Calculated properties

amorphous InGaZnO4 (cooled at 3 K/ps), In atom (neighbours O at 2.03, 2.11, 2.17 and 2.23 Å; H at 2.02 Å; nearest metal In at 3.14 Å; 2.02 Å from the defect) at an O vacancy holding one H (charge +1; as H on metal; the missing O was bonded to 3 In; nearest metals In at 2.1 Å, In at 2.1 Å, In at 2.2 Å, Zn at 2.9 Å and Ga at 3.4 Å) | HSE06 on r2SCAN geometries (remark: such values missed their lab check, which had only other elements; a learned potential made the glass) | ¹¹⁵In quadrupole coupling C_Q (eQV_zz/h) 212 MHz | ηQ 0.51